| compound | space group | case | method | result |
|---|---|---|---|---|
| LiTaTeO₆ | R3, rhombohedral | - | r²SCAN | formation energy -2.08 eV/atom |
| YZr₃N₄ | Pm3̄m, cubic | - | r²SCAN | net magnetic moment 0.00 μB/atom |
| Tc₂BH | R3̄m, rhombohedral | - | r²SCAN | density 9.43 g/cm³; cohesive energy 5.43 eV/atom; states at Fermi level 0.332 per eV per atom |
| ScNbN2 | R-3m | - | r²SCAN | formation energy -1.81 eV/atom |
| K₂Hf(BO₃)₂ | R3̄m, rhombohedral | - | HSE06, on the structure from r2SCAN | electronic permittivity in HSE06 2.85 |
| Na₂TlAgF₆ | R3, rhombohedral | - | HSE06 | formation energy -2.13 eV/atom |
| MgPd₂Ag | Fm3̄m, cubic | - | phonons alone in r2SCAN, at 300 K | mean free path of electrons at 300 K in r2SCAN 47.0 nm |
| RbSn₃SbTe₅ | Cm, monoclinic | temperature: 300 | self-consistent phonons (a learned potential corrected by PBEsol, on DFT's structure as the potential relaxed it when warm) | lowest static frequency in the superlattice at 300 K by SCPH in a potential corrected to PBEsol -20 cm⁻¹; static frequency of the softest mode that doubles the cell at 300 K by SCPH in a potential corrected to PBEsol -16 cm⁻¹; static frequency of the lowest optical mode at Γ at 300 K by SCPH in a potential corrected to PBEsol -20 cm⁻¹; static frequency of the lowest optical mode at Γ, if it's polar, at 300 K by SCPH in a potential corrected to PBEsol -20 cm⁻¹; anharmonicity σ at 300 K by SCPH as relaxed by a learned potential corrected to PBEsol 0.44; volume at 300 K by SCPH in a potential corrected to PBEsol 33.88 Å³ per atom |